Computed values

Q: What does BLYP give for monoclinic Sr₂AlNbO₆ [No. 12]?
A: The volume is 12.5 Å³ per atom.

Q: What does GGA-PBEsol give for tetragonal Au₂CdSiS₄ [No. 121]?
A: The volume is 21.3 Å³ per atom.

Task: estimate the GGA-PBEsol result for tetragonal Ti₃Ru₄ [No. 139].
Answer: volume 14.2 Å³ per atom

Q: What does HSE give for Gd2Pd6In [P-3m1]?
A: The volume is 19.1 Å³ per atom.

Q: What does TM give for tetragonal SrMg₆Al₂ [No. 123] ((001) plane strained biaxially by +1.5%)?
A: The volume is 23.8 Å³ per atom.

Task: estimate the MACE-MPA-0 (machine-learned potential) result for KLaIn2Cl6 [R3].
Answer: volume 36.8 Å³ per atom

Task: estimate the GGA-PBEsol result for monoclinic TlGeTe₃ [No. 11] (at 1 GPa) (remark: doubtful: the cells may differ in a second way, such as a distortion that only some of them made, so their differences needn't come from the stated change).
Answer: volume 28.6 Å³ per atom

Task: estimate the GGA-PBEsol result for monoclinic Cs₂InSb [No. 11] (+1% [010] uniaxial strain).
Answer: volume 47.3 Å³ per atom

Task: estimate the GFN1-xTB (tight binding) result for monoclinic NbMoS₄ [No. 10].
Answer: volume 17.0 Å³ per atom

Task: estimate the rVV10 result for WSSe [R3m].
Answer: volume 19.9 Å³ per atom

Q: What does r²SCAN give for cubic HfZrIr₆B [No. 216] ((001) plane strained biaxially by +1.5%)?
A: The volume is 14.8 Å³ per atom.

Task: estimate the GGA-PBEsol result for tetragonal Rb₂CaMgSb₂ [No. 115].
Answer: volume 36.3 Å³ per atom

Task: estimate the PET-OMat-S (machine-learned potential) result for Rh2Pd3Pt3 [C222].
Answer: volume 15.0 Å³ per atom

Q: What does r²SCAN+D3(BJ) give for monoclinic W₂TiS₅Te [No. 8]?
A: The volume is 19.8 Å³ per atom.

Q: What does GGA-PBEsol give for Hf3ZrSe8 [Pmmm] (remark: doubtful: it relaxed to a cell whose proportions differ from the given one's by over 8%)?
A: The volume is 22.4 Å³ per atom.

Task: estimate the GGA-PBEsol result for Zr3RhFe2Al3 [P-62m].
Answer: volume 15.8 Å³ per atom